Within LAK with a full core hole on r2SCAN geometries, an O atom (neighbours Zn at 1.95 Å (which has 4 O), In at 2.07 Å (5 O), In at 2.14 Å (6 O), In at 2.25 Å (5 O); 2.55 Å from the defect) at an O vacancy (charge 0; the missing O was bonded to 3 In and 1 Zn; nearest metals Zn at 1.6 Å, In at 2.0 Å, In at 2.0 Å, In at 2.9 Å and In at 3.1 Å) in indium zinc oxide (amorphous, 1 In per 1 Zn) (1 eV broadening, energy scale calibrated to ZnO's measured peak) (remark: such values missed their lab check; a learned potential made the glass) is found to have an oxygen K-edge photoabsorption onset (defined by σ reaching 0.25 Mb) of 531.68 eV, an absorption-weighted mean photon energy ⟨E⟩ at the O K edge from 528 to 548 eV of 538.74 eV, a position of the 1st of 5 absorption peaks at the O K edge of 534.9 eV, an energy of the 2nd of 5 peaks in the O K-edge XANES of 537.1 eV, an O K-edge photoabsorption peak location (no. 3 of 5) of 540.2 eV and an O K-edge XANES peak energy (peak 4 of 5) of 542.7 eV.
Within r2SCAN with half a core hole, an O atom (neighbours Ga at 1.96 Å (which has 5 O), In at 2.02 Å (5 O), In at 2.09 Å (6 O)) in amorphous In-Ga-Zn-O (In:Ga:Zn = 3:2:1) (defect-free, quenched sample 1, 1 eV broadening, energy scale calibrated to ZnO's measured peak) (remark: such values missed their lab check; a learned potential made the glass) is found to have an oxygen K-edge photoabsorption onset (defined by σ reaching 0.25 Mb) of 531.48 eV, an absorption-weighted mean photon energy ⟨E⟩ at the O K edge from 528 to 548 eV of 538.88 eV, a position of the 1st of 3 absorption peaks at the O K edge of 533.4 eV, an energy of the 2nd of 3 peaks in the O K-edge XANES of 534.9 eV and an O K-edge photoabsorption peak location (no. 3 of 3) of 538.9 eV.
An O atom (neighbours Ga at 1.78 Å (which has 4 O), Ga at 1.79 Å (5 O)) in a-InGaZnO4 (cooling rate 270 K/ps) (defect-free, quenched sample 6, rearranged to a lower form, 1 eV broadening, energy scale calibrated to ZnO's measured peak) was studied in LAK with a full core hole on r2SCAN geometries (remark: such values missed their lab check; a learned potential made the glass), where its oxygen K-edge photoabsorption onset (defined by σ reaching 0.25 Mb) equals 531.84 eV, its absorption-weighted mean photon energy ⟨E⟩ at the O K edge from 528 to 548 eV equals 538.42 eV and its energy position E_max of the only O K-edge XAS maximum equals 534.7 eV.
Within r2SCAN with half a core hole, an O atom (neighbours Ga at 1.89 Å (which has 4 O), Ga at 1.96 Å (5 O), Ga at 2.17 Å (5 O), Ga at 2.18 Å (5 O)) in gallium zinc oxide (amorphous, 2 Ga per 1 Zn) (defect-free, quenched sample 2, 1 eV broadening, energy scale calibrated to ZnO's measured peak) (remark: such values missed their lab check; a learned potential made the glass) is found to have an oxygen K-edge photoabsorption onset (defined by σ reaching 0.25 Mb) of 532.76 eV, an absorption-weighted mean photon energy ⟨E⟩ at the O K edge from 528 to 548 eV of 539.03 eV, a position of the 1st of 3 absorption peaks at the O K edge of 535.4 eV, an energy of the 2nd of 3 peaks in the O K-edge XANES of 541.0 eV and an O K-edge photoabsorption peak location (no. 3 of 3) of 546.0 eV.
An O atom (neighbours Ga at 1.89 Å (which has 5 O), In at 2.11 Å (5 O), In at 2.27 Å (6 O), In at 2.40 Å (6 O)) in indium gallium oxide (amorphous, 2 In per 1 Ga) (defect-free, quenched sample 8, 1 eV broadening, energy scale calibrated to ZnO's measured peak) was studied in r2SCAN with half a core hole (remark: such values missed their lab check; a learned potential made the glass), where its oxygen K-edge photoabsorption onset (defined by σ reaching 0.25 Mb) equals 531.76 eV, its absorption-weighted mean photon energy ⟨E⟩ at the O K edge from 528 to 548 eV equals 538.70 eV, its position of the 1st of 2 absorption peaks at the O K edge equals 534.9 eV and its energy of the 2nd of 2 peaks in the O K-edge XANES equals 536.7 eV.
Within r2SCAN with a full core hole, an O atom (of a hydroxyl; neighbours In at 2.17 Å (which has 5 O), In at 2.19 Å (6 O); H at 0.991 Å; 0.99 Å from the defect) at interstitial H (charge +1; as a hydroxyl; nearest metals In at 2.4 Å, In at 2.7 Å, In at 2.8 Å, In at 2.9 Å and In at 3.3 Å) in indium zinc oxide (amorphous, 2 In per 1 Zn) (1 eV broadening, energy scale calibrated to ZnO's measured peak) (remark: such values missed their lab check; a learned potential made the glass) is found to have an oxygen K-edge photoabsorption onset (defined by σ reaching 0.25 Mb) of 533.05 eV, an absorption-weighted mean photon energy ⟨E⟩ at the O K edge from 528 to 548 eV of 539.24 eV, a position of the 1st of 2 absorption peaks at the O K edge of 536.7 eV and an energy of the 2nd of 2 peaks in the O K-edge XANES of 538.5 eV.